crystal	symmetry	system	theory	remark	result
IrGe	Pnma	r2SCAN-optimized geometry with lattice parameters b < a < c	LAK	-	specific Sharvin conductance, (111) plane 0.741 ×10¹⁵ S/m²
V_Ga–H complex near the a-HfO₂/a-InGa₃Zn₂O₈ interface	-	at a depth of 3.0 Å in amorphous InGa₃Zn₂O₈ from interface 1	HSE	one site in one model; the passivant doesn't stay bonded at the defect; the defect moves or rebonds away from this site; this method missed its lab check	isotropic O-17 hyperfine coupling constant of the atom with the largest spin density, charge state +3 -43.0 MHz
one W atom on free-standing monolayer 1H-MoSe2 with one Se vacancy in the upper face	-	where it lands from above	r²SCAN+rVV10	-	W Bader charge 0.53 e; atomic moment of tungsten by Hirshfeld analysis 0.00 μ_B; net spin moment 0 μ_B; shortest tungsten–molybdenum distance 2.41 Å; shortest tungsten–selenium distance 2.63 Å
Co(0001) (clean surface)	-	surface Co atom (bonded to 9 Co, and to N and Si of the adsorbate; 0.2 Å above the adsorbate-free surface's top heavy atom; one of 2 alike) beside reacted SiH(NMe2)3 (split into C6H18N3Si (on Co) and H (on Co)), areal coverage of 1.19 per square nanometer	r²SCAN ΔSCF on r²SCAN+rVV10 geometries	its lab check passed, but had no case like this; other products may be lower; about the mean of a spin-split line	binding energy offset of the cobalt 2p3/2 photoemission peak from the substrate's own peak 0.00 eV; Co 2p3/2 initial-state shift vs. the substrate line -0.10 eV; final-state (screening) contribution to the Co 2p3/2 binding energy shift from the substrate line 0.10 eV
amorphous In-Ga-Zn oxide (In:Ga:Zn = 2:1:1)	-	Ga atom (bonded to 4 O; 3.17 Å from the defect) at interstitial H (charge -1; as H on metal; nearest metals Ga at 1.8 Å, In at 2.0 Å, Zn at 2.5 Å, In at 3.1 Å and Ga at 3.2 Å)	r²SCAN	not checked against measurements; a learned potential made the glass; usually not the lowest form at this charge; without the cell's charged background, about 0.2 eV higher per unit of positive charge; with the core hole its sign may differ	Ga 1s XPS binding energy shift (initial-state approximation) referenced to the mean of all Ga sites in the defect-free film -0.08 eV; Ga 1s binding energy shift in the initial-state approximation, relative to the same atom without the defect -0.04 eV
otherwise clean Si(001)-2×1, with one P atom just under the site	-	reaction SiH2Cl* → SiHCl* + H* (decomposition of an adsorbed fragment; the group's H moves to a surface Si atom that is three or more bonds from its site, and its Si atom bonds to a surface Si atom that is two bonds from its site) at the two atoms of one dimer (Si-SiH2Cl and Si-Cl), 2.36 nm² cell	transition-state theory on r²SCAN+rVV10	this method missed its lab check on barriers; a bare dimer is flat rather than buckled in some state; a spin crossing wasn't calculated; its electronic state is in doubt	log10 of the rate constant in s⁻¹ at 400 °C 7.3; log10 of the rate constant in s⁻¹ at 600 °C 8.6; log10 of the rate constant in s⁻¹ at 800 °C 9.4; log10 of the rate constant in s⁻¹ at 1000 °C 9.9
reaction Ta(N(CH3)2)5(NH2)* → Ta(N(CH3)2)5(NH)* + H* on N-terminated ε-TaN(10-11)	-	-	r²SCAN+rVV10//rev-vdW-DF2	the same calculation in rev-vdW-DF2 missed its lab check	forward activation barrier from the adsorbed reactant 0.91 eV
wurtzite ZnO	P63mc	Au on Zn's site, charge 0, spin 1/2, about Cs symmetry, nucleus: O with 4 Zn at 1.98 to 2.00 Å, 3.02 Å from the atom with the most spin	HSE	-	isotropic part of the ¹⁷O hyperfine tensor -20.8 MHz; ¹⁷O axial hyperfine parameter b with A∥ = a + 2b -5.29 MHz; e²qQ/h for ¹⁷O 0.80 MHz; η 0.24; integrated spin magnetization in the atom's Voronoi volume 0.035 electrons; s contribution to the site's PAW-sphere spin magnetisation 0.003 electrons
peroxide defect formed by hole self-trapping (charge state +2) in amorphous In-Ga-Zn-O (In:Ga:Zn = 4:1:1)	-	-	HSE06 (relaxed in HSE06)	a learned potential made the glass; not checked against measurements, and a related check on crystals missed	standard deviation over sites at the top of the valence band of the effective correlation energy U 0.33 eV
scandium trialuminide	Pm3̄m	ruthenium on an aluminum site at a coherent twin boundary (CTB) on (111), twin and matrix are mirror images	r²SCAN (VASP)	-	relaxation volume far from the fault -2.7 Å^3
Ti5Si3	P63/mcm	Ta on Si's site	RPBE on r²SCAN geometries	not checked against measurements	Ta impurity formation energy, referenced to bulk Ta and bulk Si 3.46 eV
Al-terminated RuAl(100) surface with one Al atom at 5.8 Å depth replaced by Sn	-	-	r²SCAN+rVV10 on rescaled rev-vdW-DF2 geometries	the same calculation in rev-vdW-DF2 missed its lab check on pure metals	E_sub (Sn replacing Al, solid α-Sn and solid Al references) 1.33 eV
F on O's site in amorphous In-Ga-Zn oxide (In:Ga:Zn = 4:2:3)	-	at an O site originally bonded to Zn at 1.92 Å, Zn at 1.99 Å, Zn at 2.00 Å, In at 2.17 Å, Fermi level at the conduction band minimum, against ½F2 and ½O2	HSE	a learned potential made the glass; not checked against measurements; one site in one model	formation energy at charge +1 -1.02 eV
silanol-terminated alpha-cristobalite SiO₂ (101) surface, 4.9 OH nm⁻², all single silanols	-	etch step (*NH)2(*O)SiF + HF(g) + HF(g) → (*NH)(*O)SiF2···*NH2 + HF(g) (HF adding across the Si-N back bond, with a second HF as the proton's relay; NH in place of two of the site's O neighbours), 1.63 nm² slab cell	r²SCAN+rVV10	this method missed its lab check on barriers; a higher saddle may lie on the way; the saddle covers only a later part of the step; the saddle covers only part of the step	E_a,rev (from the adsorbed products) 0.34 eV
gas-phase addition TS for MoO₂F₂ + HCl → MoO(OH)ClF₂	-	along the singlet reaction coordinate	ωB97X-D3(BJ)	-	imag. freq. (abs. value) 987 cm^-1; Hirshfeld fragment charge (first reactant) 0.15 e
gas-phase reaction MoF3Cl2 → MoF2Cl2 + F	-	-	PBE0-D3(BJ)	-	bond strength as the dissociation enthalpy at T = 298 K 350.2 kJ mol⁻¹; ΔS of reaction at T = 298 K and p = 1 bar 146 J/(mol K)
methylated silica glass (SiCOH) with three Si atoms per methyl group (simulation cell Si₃₀C₁₀O₅₅H₃₀)	-	one H2 molecule, in the limiting constriction of one cell, whose centre lies 2.11 Å from the nearest atom of the undistorted network, shortest contact 2.25 Å for H···H	r²SCAN+rVV10	not checked against measurements; the glass is a bond-switching model; the top is approximate, as no saddle converged	energy barrier for permeation from the gas phase to the highest saddle point on the most favourable path through the glass 0.15 eV; overall diffusion barrier along the optimal minimum-energy path (MEP) through the glass, referenced to the lowest-energy site 0.26 eV; change in the permeation barrier due to zero-point motion 0.08 eV
CrBr₂ + Br⁺ + 2e⁻ channel in the electron ionization of gas-phase CrBr₃	-	-	ωB97M-V//ωB97X-D3(BJ)	not checked against measurements	thermochemical threshold at 0 K 13.77 eV
SiC	F-43m	In on Si's site at the intrinsic stacking fault on (111), charge -1, relative to its site in the bulk on the polar fault's lower-energy side	r²SCAN (VASP)	not checked against measurements; uncertain by about 0.01 eV from the potential step across the fault	E_seg (hexagonal stacking, 0.3 Å from the fault midplane toward the cation face) 0.034 eV; relative energy of the site in a hexagonally stacked layer 2.2 Å from the fault centre towards the anion-terminated face -0.043 eV; site energy ΔE in a cubic stacking environment, 2.8 Å from the centre of the planar defect towards the cation-terminated face 0.202 eV; E_site (cubic stacking, 4.7 Å from the fault midplane toward the anion face) -0.011 eV; E_site (cubic stacking, 12.3 Å from the fault midplane toward the anion face) -0.001 eV
oxygen vacancy in amorphous In–Ga–Zn–O (In:Ga:Zn = 2:1:2)	-	sample-averaged	HISS + transition-state theory with r²SCAN prefactors	a learned potential made the glass; not checked against measurements	activation energy of diffusion for the defect in the +2 charge state, 100–400 °C 1.60 eV
Cr(110)/w-GaN(0001)/Cr(110) capacitor in short circuit	-	8 cation planes thick, bcc Cr strained to fit the film, single domain	r²SCAN+rVV10	the same calculation in HSE06 missed its lab check; an interface reacted; sensitive to spin; carriers spilled into the film in r2SCAN+rVV10, so barriers and fields reflect a pinned band edge, not the interface; in GaN, electron barriers came out too high and hole barriers too low	electron Schottky barrier height with polarization pointing away from the interface -0.09 eV; n-type Schottky barrier with polarisation pointing towards the interface 1.44 eV; hole barrier height for polarization directed away from the interface 2.38 eV; Φ_p (P pointing toward the interface) 0.86 eV
gaseous TiF4(CO)	-	name: carbonyltetrafluorotitanium	ωB97X-D3(BJ)	-	Ti Hirshfeld charge 0.75 e; lowest Hirshfeld partial charge on any F atom -0.22 e; maximum Hirshfeld partial charge among the F atoms -0.21 e; Hirshfeld partial charge on the carbonyl (CO) ligand 0.12 e
bare Ru(0001)	-	reaction [C7H5O]* + Ru(tmm)(CO)3 → [C7H5O]Ru(tmm)(CO)2* + CO (Ru(tmm)(CO)3 = tricarbonyl(trimethylenemethane)ruthenium) at a full inhibitor layer of benzaldehyde (bound by benzaldehyde → C7H5O* + ½ H2; 2.5 per nm²), 1.57 nm² cell	r²SCAN+rVV10	an unconfirmed saddle	Ru–O distance between the reacting atoms in the transition state 2.83 Å; Ru–C distance between the reacting atoms in the transition state 2.87 Å
hydroxyl-terminated α-Al₂O₃(0001), 15.3 bridging OH per nm²	-	reaction O-H* + O-SiH2I* → (O)2SiH2* + HI (later ligand exchange; following O-H* + SiH2I2 → O-SiH2I* + HI; the grafted Si is bonded to one O of the surface), in-plane supercell area 1.37 nm²	r²SCAN+rVV10	the saddle covers only part of the step	d(H–I) at the TS (bond formed) 2.81 Å; d(Si–O) at the TS (bond formed) 2.28 Å; TS bond length of the O–H bond that is cleaved 0.96 Å; TS bond length of the Si–I bond that is cleaved 2.56 Å; lower limit of the transition-state imaginary frequency 88 cm^-1
Ir(111) (clean surface)	-	N atom (in C6H18HfN3; bonded to 2 C and Hf, and to Ir of the surface; one of 2 alike) of the adsorbed product of the step Hf(NMe2)4 → Hf(NMe2)3* + NMe2*, areal coverage of 0.98 per square nanometer	r²SCAN ΔSCF on r²SCAN+rVV10 geometries	its lab check passed, but had no case like this; the product may have lower forms	BE(N 1s) relative to the Fermi edge with single-line experimental calibration 398.59 eV
Cu_Mo in free-standing monolayer 2H-MoTe₂	-	-	HSE	may be a broken-symmetry spin state; such sites, shapes and spins missed their lab check	μ_spin, net, at charge -1 2 μ_B; μ_spin, net, at charge -2 1 μ_B
β-silicon nitride	P6₃/m	O interstitial defect, charge -1, spin 1/2, about Cs symmetry, nucleus: O with 1 Si at 1.76 Å, part of the defect and with the most spin	HSE	this charge is never the stable one	isotropic part of the ¹⁷O hyperfine tensor -44.0 MHz; ¹⁷O axial hyperfine parameter b with A∥ = a + 2b -121 MHz; e²qQ/h for ¹⁷O -12.2 MHz; η 0.47; integrated spin magnetization in the atom's Voronoi volume 0.762 electrons; s contribution to the site's PAW-sphere spin magnetisation 0.011 electrons
the gas-phase reaction RuI3 → RuI2 + I	-	-	a collision-limit estimate on r²SCAN-D4//PBE0-D3(BJ)	not checked against measurements; spin-orbit coupling is treated only roughly	common logarithm of an upper bound on the high-pressure-limit rate constant in s⁻¹ at 200 °C -6.0; common logarithm of an upper bound on the high-pressure-limit rate constant in s⁻¹ at 300 °C -2.3; common logarithm of an upper bound on the high-pressure-limit rate constant in s⁻¹ at 400 °C 0.4
gaseous Zr(NH2)3(NMe2)⁻	-	doublet, anion of: triamido(dimethylamido)zirconium	ωB97X-D3(BJ)	more diffuse functions might bind the anion more; the ion is at best metastable	zero-point energy correction 4.132 eV
MoCp2 adsorbed on Si-terminated tetragonal MoSi2(112)	-	-	optB88-vdW//rev-vdW-DF2	the same calculation in rev-vdW-DF2 missed its lab check	formation energy relative to Mo(s), CH₄(g) and H₂(g) 10.13 eV
NHNH adsorbate on Mo(111)	-	-	rev-vdW-DF2	this method missed its lab check on binding energies	Gibbs free energy change on adsorption (harmonic) at 200 °C and 10 Pa -1.75 eV; Gibbs free energy change on adsorption (harmonic) at 300 °C and 10 Pa -1.49 eV; Gibbs free energy change on adsorption (harmonic) at 400 °C and 10 Pa -1.24 eV
silicon	-	substitutional Li dopant	DD-RSH-CAM	a charge may not be stable	lower end of the stable charge-state range -2 e